First-principles data

formula	case	theory	remark	a_iso(¹¹⁹Sn) [MHz]	anisotropic part (A∥ − a)/2 of the ¹¹⁹Sn hyperfine interaction [MHz]
rutile tin(IV) oxide	point defect Ca_Sn, charge -1, spin 1/2, about Cs symmetry, nucleus: Sn with 6 O at 1.96 to 2.14 Å, 2.14 Å from the atom with the most spin	PBEsol on HSE06 geometries	the isotropic part lacks core polarization	147	3.35